First-principles data

Pt8Cu (I4/mmm); EAM (force field) (remark: without LO-TO splitting); highest Γ-point phonon frequency 184 cm^-1
Ta4NbMo5 (P4/mmm, tetragonal); SevenNet-l3i5 (machine-learned potential) (remark: without LO-TO splitting); highest Γ-point phonon frequency 203 cm^-1